Simulation summary

r2SCAN with HSE06's shift predicts that a-SiCaAlOx (Si:Ca:Al = 44:40:16) (remark: a learned potential made the glass) has a calculated Tauc-plot optical bandgap of 6.42 eV and a refractive index at 633 nm of 1.624.

r2SCAN with HSE06's shift gives a-HfNbTiOx (Hf:Nb:Ti = 53:33:14) (remark: a learned potential made the glass) a calculated Tauc-plot optical bandgap of 4.21 eV and a refractive index at 633 nm of 2.179.

r2SCAN with HSE06's shift gives a-Si-Ca-O-N (cation ratio Si:Ca = 67:33, N/(N+O) = 0.33) (remark: a learned potential made the glass) a calculated Tauc-plot optical bandgap of 5.17 eV and a refractive index at 633 nm of 1.749.

r2SCAN with HSE06's shift predicts that a-HfZrMgSiOx (Hf:Zr:Mg:Si = 43:24:19:14) (remark: a learned potential made the glass) has a calculated Tauc-plot optical bandgap of 5.53 eV and a refractive index at 633 nm of 1.979.

r2SCAN with HSE06's shift gives a-Hf-Si-O-N (cation ratio Hf:Si = 61:39, N/(N+O) = 0.24) (remark: a learned potential made the glass) a calculated Tauc-plot optical bandgap of 4.40 eV and a refractive index at 633 nm of 2.050.

r2SCAN with HSE06's shift predicts that amorphous hafnium silicon oxide (Hf₀.₉Si₀.₁O₂) (remark: a learned potential made the glass) has a calculated Tauc-plot optical bandgap of 5.64 eV and a refractive index at 633 nm of 2.034.

r2SCAN with HSE06's shift gives a-HfLaTaOx (Hf:La:Ta = 46:38:16) (remark: a learned potential made the glass) a calculated Tauc-plot optical bandgap of 5.29 eV and a refractive index at 633 nm of 2.085.

r2SCAN with HSE06's shift predicts that amorphous Hf86Si8Al6 oxynitride with 22% N (remark: a learned potential made the glass) has a calculated Tauc-plot optical bandgap of 3.98 eV and a refractive index at 633 nm of 2.201.

r2SCAN with HSE06's shift predicts that a-Al-Y-Ca-O-N (cation ratio Al:Y:Ca = 64:24:12, N/(N+O) = 0.17) (remark: a learned potential made the glass) has a calculated Tauc-plot optical bandgap of 4.62 eV and a refractive index at 633 nm of 1.838.

r2SCAN with HSE06's shift gives amorphous Si51Ca49 oxynitride with 17% N (remark: a learned potential made the glass) a calculated Tauc-plot optical bandgap of 5.32 eV and a refractive index at 633 nm of 1.731.

r2SCAN with HSE06's shift predicts that amorphous Al72Sr17Si11 oxynitride with 5% N (remark: a learned potential made the glass) has a calculated Tauc-plot optical bandgap of 5.27 eV and a refractive index at 633 nm of 1.671.

r2SCAN with HSE06's shift gives a-HfMgOx (Hf:Mg = 92:8) (remark: a learned potential made the glass) a calculated Tauc-plot optical bandgap of 5.56 eV and a refractive index at 633 nm of 2.066.

r2SCAN with HSE06's shift gives a-Zr-Al-Hf-La-O-N (cation ratio Zr:Al:Hf:La = 64:17:14:5, N/(N+O) = 0.38) (remark: a learned potential made the glass) a calculated Tauc-plot optical bandgap of 3.39 eV and a refractive index at 633 nm of 2.363.

r2SCAN with HSE06's shift gives a-Si-La-Zr-O-N (cation ratio Si:La:Zr = 52:29:19, N/(N+O) = 0.35) (remark: a learned potential made the glass) a calculated Tauc-plot optical bandgap of 4.15 eV and a refractive index at 633 nm of 2.028.

r2SCAN with HSE06's shift predicts that a-Ge–As–Se (22 at.% Ge, 26 at.% As and 52 at.% Se) (remark: a learned potential made the glass; this method failed a lab check: Tauc gap, between like materials) has a calculated Tauc-plot optical bandgap of 1.29 eV.

r2SCAN with HSE06's shift predicts that a-HfLaZrOx (Hf:La:Zr = 40:36:24) (remark: a learned potential made the glass) has a calculated Tauc-plot optical bandgap of 5.40 eV and a refractive index at 633 nm of 2.069.

r2SCAN with HSE06's shift predicts that a-SiBiTeOx (Si:Bi:Te = 50:16:34) (remark: a learned potential made the glass) has a calculated Tauc-plot optical bandgap of 4.01 eV and a refractive index at 633 nm of 1.887.

r2SCAN with HSE06's shift predicts that a-Ge–As–Se (37 at.% Ge, 29 at.% As and 34 at.% Se) (remark: a learned potential made the glass; this method failed a lab check: Tauc gap, between like materials) has a calculated Tauc-plot optical bandgap of 0.725 eV.

r2SCAN with HSE06's shift predicts that a-HfTaZrOx (Hf:Ta:Zr = 76:19:5) (remark: a learned potential made the glass) has a calculated Tauc-plot optical bandgap of 5.00 eV and a refractive index at 633 nm of 2.108.

r2SCAN with HSE06's shift gives amorphous In39Ga29Zn19W13 oxide (remark: a learned potential made the glass) a calculated Tauc-plot optical bandgap of 3.16 eV and a refractive index at 633 nm of 2.034.

r2SCAN with HSE06's shift gives a-Ge–Te–Se (15 at.% Ge, 19 at.% Te and 66 at.% Se) (remark: a learned potential made the glass; this method failed a lab check: Tauc gap, between like materials) a calculated Tauc-plot optical bandgap of 1.23 eV.

r2SCAN with HSE06's shift gives a-TaAlOx (Ta:Al = 70:30) (remark: a learned potential made the glass) a calculated Tauc-plot optical bandgap of 4.84 eV and a refractive index at 633 nm of 1.957.

r2SCAN with HSE06's shift predicts that a-SiBaOx (Si:Ba = 67:33) (remark: a learned potential made the glass) has a calculated Tauc-plot optical bandgap of 6.13 eV and a refractive index at 633 nm of 1.633.

r2SCAN with HSE06's shift predicts that a-Si-Al-O-N (cation ratio Si:Al = 89:11, N/(N+O) = 0.39) (remark: a learned potential made the glass) has a calculated Tauc-plot optical bandgap of 5.35 eV and a refractive index at 633 nm of 1.715.

r2SCAN with HSE06's shift gives a-AlBaTiOx (Al:Ba:Ti = 80:10:10) (remark: a learned potential made the glass) a calculated Tauc-plot optical bandgap of 4.23 eV and a refractive index at 633 nm of 1.752.

r2SCAN with HSE06's shift predicts that a-HfLaOx (Hf:La = 58:42) (remark: a learned potential made the glass) has a calculated Tauc-plot optical bandgap of 5.32 eV and a refractive index at 633 nm of 2.074.

r2SCAN with HSE06's shift gives a-Si-B-O-N (cation ratio Si:B = 85:15, N/(N+O) = 0.85) (remark: a learned potential made the glass) a calculated Tauc-plot optical bandgap of 4.46 eV and a refractive index at 633 nm of 1.963.

r2SCAN with HSE06's shift gives a-Hf-Al-O-N (cation ratio Hf:Al = 57:43, N/(N+O) = 0.21) (remark: a learned potential made the glass) a calculated Tauc-plot optical bandgap of 4.20 eV and a refractive index at 633 nm of 2.092.

r2SCAN with HSE06's shift gives amorphous Ge20Te80 (remark: a learned potential made the glass; this method failed a lab check: Tauc gap, between like materials) a calculated Tauc-plot optical bandgap of 0.599 eV.

r2SCAN with HSE06's shift predicts that a-Ge–Sb–S (18 at.% Ge, 26 at.% Sb and 56 at.% S) (remark: a learned potential made the glass; this method failed a lab check: Tauc gap, between like materials) has a calculated Tauc-plot optical bandgap of 1.43 eV.

r2SCAN with HSE06's shift predicts that a-ZrTiHfYOx (Zr:Ti:Hf:Y = 36:27:22:15) (remark: a learned potential made the glass) has a calculated Tauc-plot optical bandgap of 4.43 eV and a refractive index at 633 nm of 2.178.

r2SCAN with HSE06's shift predicts that a-Hf-Si-O-N (cation ratio Hf:Si = 68:32, N/(N+O) = 0.22) (remark: a learned potential made the glass) has a calculated Tauc-plot optical bandgap of 4.33 eV and a refractive index at 633 nm of 2.067.